First-principles data

Co6ZrGe6 (P6/mmm, No. 191), relaxed using the r2SCAN functional / LAK / a-axis ρ₀λ figure of merit in the constant-mean-free-path approximation 30.0 ×10⁻¹⁶ Ω m² / ρλ along the c axis at constant λ 7.45 ×10⁻¹⁶ Ω m² / resistivity-mean free path product ρλ in the constant-λ approximation (from the orientationally averaged conductivity) 14.9 ×10⁻¹⁶ Ω m²
CrB-type AlHf (Cmcm, No. 63), r²SCAN meta-GGA geometry, axes labelled b, c, a from longest to shortest / LAK / a-axis ρ₀λ figure of merit in the constant-mean-free-path approximation 7.07 ×10⁻¹⁶ Ω m² / resistivity–mean free path product for transport along b, constant-λ approximation 21.1 ×10⁻¹⁶ Ω m² / ρλ along the c axis at constant λ 19.6 ×10⁻¹⁶ Ω m² / resistivity-mean free path product ρλ in the constant-λ approximation (from the orientationally averaged conductivity) 12.5 ×10⁻¹⁶ Ω m²
InNi2Lu2 (Cmmm, No. 65), r²SCAN geometry, c < a < b setting / r2SCAN+SOC / a-axis ρ₀λ figure of merit in the constant-mean-free-path approximation 9.78 ×10⁻¹⁶ Ω m² / resistivity–mean free path product for transport along b, constant-λ approximation 29.8 ×10⁻¹⁶ Ω m² / ρλ along the c axis at constant λ 11.5 ×10⁻¹⁶ Ω m² / resistivity-mean free path product ρλ in the constant-λ approximation (from the orientationally averaged conductivity) 13.5 ×10⁻¹⁶ Ω m²
tetratin triphosphide (R-3m, No. 166), relaxed using the r2SCAN functional / PBEsol / a-axis ρ₀λ figure of merit in the constant-mean-free-path approximation 16.2 ×10⁻¹⁶ Ω m² / ρλ along the c axis at constant λ 29.6 ×10⁻¹⁶ Ω m² / resistivity-mean free path product ρλ in the constant-λ approximation (from the orientationally averaged conductivity) 19.1 ×10⁻¹⁶ Ω m²